First-principles data

| Crystal | Symmetry | Case | Theory | Remark | Result |
|---|---|---|---|---|---|
| Ta7Mo | P4/mmm | - | BEEF-vdW | - | density of electronic states g(E) within roughly 0.4 eV on either side of the Fermi level 1.218 states/eV per atom |
| MoVS3Te | P3m1 | - | r²SCAN+rVV10 | - | density of electronic states g(E) within roughly 0.4 eV on either side of the Fermi level 0.250 states/eV per atom; spin polarization near E_F -9.48 %; largest single-site spin moment (m_max) 1.172 μB |
| Hf2Zr5C7 | R-3m | - | mBEEF | - | density of electronic states g(E) within roughly 0.4 eV on either side of the Fermi level 0.136 states/eV per atom |
| MnC6N6H8O2 | C2/m | neutral H vacancy (site 3 of 3), 46-atom cell | optB88-vdW | - | net spin magnetic moment per cell 11 μB; largest single-site spin moment (m_max) 4.489 μB |
| Hf5SSe8Te | Cm | - | r²SCAN+rVV10 | doubtful | effective mass of electrons 0.50 mₑ |
| Ga7AlAs8 | Cm | - | PBEsol | - | unit cell dimension a 6.939 Å; b-axis length 4.006 Å; cell length c 26.25 Å |
| YSc2GaN4 | R3m | neutral antisite Y on the Ga sublattice (site 2 of 2), 48-atom cell, from the pure elements | r²SCAN+D3(BJ) | - | defect formation enthalpy ΔH_f -2.93 eV |
| CdHg2Te3 | Cc | (010) surface, 6.9 Å film | HISS | doubtful: it includes the strain energy of another functional's geometry | γ_surf 0.24 J/m² |